Computed values

r²SCAN gives the (11-20) surface of CaLaPd4Ge2 in P-6m2 (10.9 Å film) a surface energy γ of 1.12 J/m^2.